The (0001) surface of Sr2Ir3O8 in R-3m (slab: large) was studied in r²SCAN, where its *H₂O adsorption energy ΔE from r2SCAN equals -1.15 eV, its *NH₃ adsorption energy ΔE from r2SCAN equals -0.87 eV and its r2SCAN adsorption energy difference (H₂O minus NH₃) equals -0.27 eV. Within r²SCAN, the (0001) facet of hexagonal SrNi₃Ge₂ in P6₃/mmc, No. 194 is found to have a *H₂O adsorption energy ΔE from r2SCAN of -1.08 eV, a *NH₃ adsorption energy ΔE from r2SCAN of -0.78 eV and a r2SCAN adsorption energy difference (H₂O minus NH₃) of -0.295 eV.